formula & space group & method & result \\
\hline
NiMnIn$_{2}$O$_{6}$ & No. 14 & r²SCAN+U & theoretical density 7.00 g/cm³; formation energy with respect to competing phases 43 meV per atom \\
CaCuSnS$_{2}$ & No. 11 & r2SCAN & theoretical density 4.49 g/cm³; formation energy with respect to competing phases 80 meV per atom; cohesive energy (E$_{coh}$) 4.13 eV/atom; DOS at the Fermi level 0.09 per eV per atom \\